According to r2SCAN, the (110) facet of SrCaPdGa [Amm2] (t_film = 10.7 Å) has a surface energy per unit area of 0.7 J/m². At the r2SCAN+D3(BJ)-ATM level, a two-dimensional structure of PdNb2Te6 [C2/m] (2L) shows a work function φ of 4.8 eV.